## Sn<sub>3</sub>STe<sub>2</sub>Se<sub>3</sub> (P1, no. 1)
rVV10 results
average distance between Te and its 3 nearest neighbours: 3.031 Å

## CdGaAlSTeSe<sub>2</sub> (P1, no. 1)
r2SCAN meta-GGA results
average distance between Te and its 3 nearest neighbours: 2.678 Å